Mg2InSbN4 (Pmn21)
functional: DFT-HSE06
calculated band gap: 2.24 eV

ZrO2 (No. 125)
functional: DFT-HSE06
calculated band gap: 5.69 eV
measured: ZrO2 (phase not stated): band gap = 5.6 eV (nominal reported gap)